DFT results

With GGA-PBE, we obtain for BaZnSi2O6 (I4/m, #87) a density of 4.18 g/cm³, an energy above competing phases of 54 meV/atom and a cohesive energy of 5.67 eV/atom.
With r2SCAN+U+rVV10, we obtain for Mn(BF4)F2 (P-1, #2) a density of 3.18 g/cm³ and an energy above competing phases of 12 meV/atom.
With r2SCAN+U, we obtain for Fe2OCl2 (I4/mmm, #139) a density of 3.53 g/cm³ and an energy above competing phases of 60 meV/atom.
Calculations on TlGaSe2 (I4/mcm, #140) with r²SCAN yield a density of 6.72 g/cm³, an energy above competing phases of 13 meV/atom and a cohesive energy of 3.18 eV/atom. When it is measured, the density is 6.72 g/cm³ (TlSe type, high-pressure form II, directly measured density).
Calculations on K2PdBi2 (Cmmm, #65) with r2SCAN+rVV10 yield a density of 6.16 g/cm³, an energy above competing phases of 99 meV/atom, a cohesive energy of 2.63 eV/atom and a states at Fermi level of 0.45 per eV per atom.
Calculations on NaNb2S4 (P3m1, #156) with r2SCAN+rVV10 yield a density of 4.16 g/cm³, an energy above competing phases of 72 meV/atom, a cohesive energy of 5.19 eV/atom and a states at Fermi level of 0.38 per eV per atom.
With r2SCAN+rVV10, we obtain for KCuTe (P4/nmm) a density of 4.82 g/cm³ and a cohesive energy of 3.14 eV/atom.
Calculations on AgPbF8 (C2/m, #12) with GGA-PBE yield a density of 4.52 g/cm³, an energy above competing phases of 36 meV/atom and a cohesive energy of 2.76 eV/atom.
With r2SCAN+rVV10, we obtain for Cs2PdCl4 (P4/mmm) a density of 3.39 g/cm³, an energy above competing phases of 8 meV/atom and a cohesive energy of 3.30 eV/atom. Measurements on it find a density of 3.39 g/cm³ (tetragonal).
With r2SCAN+U, we obtain for CsCrO2 (I-42d, #122) a density of 4.96 g/cm³, an energy above competing phases of 165 meV/atom and a states at Fermi level of 0.13 per eV per atom.
With r²SCAN, we obtain for RuV2O6 (P4_2/mnm, #136) a density of 5.55 g/cm³, an energy above competing phases of 6 meV/atom and a cohesive energy of 5.78 eV/atom.
Calculations on Ta2V3B4 (P-6m2) with r²SCAN yield a density of 9.81 g/cm³, an energy above competing phases of 65 meV/atom, a cohesive energy of 6.88 eV/atom and a states at Fermi level of 0.28 per eV per atom.